Computed values

Task: estimate the PBEsol + Kubo-Greenwood result for amorphous Ru36Ta54N10 (melt-quenched, atoms at rest) (remark: the same calculation in r2SCAN missed its lab check on glasses; a learned potential made the glass).
Answer: resistivity at 0 K 157 μΩ-cm

Q: What does r2SCAN+rVV10 give for the reaction Hf-N + H2 → Hf-H + H-N of one molecule with one Hf-N bond in Hf$_2$Si$_2$O$_5$N$_2$ in non-crystalline form (at one 2.01 Å Hf–N bond selected for a low transition-state energy, attacked Hf coordinated by 3 O and 2 N, leaving N by 4 Hf at 96°, 103° and 151° to that bond) (remark: a learned potential made the glass; the attacked bond doesn't fully break)?
A: The zero-point energy correction to the transition-state energy relative to the free gas and the empty glass is 0.10 eV.